Calculated properties

According to DFT-PBEsol, BrF2IO2Sn4 (Cmm2) (remark: doubtful: the cell and its end members may not have kept one structure) has a mixing energy relative to Sn2OFBr and Sn2OFI in the Cmme structure of 5.093 meV atom⁻¹.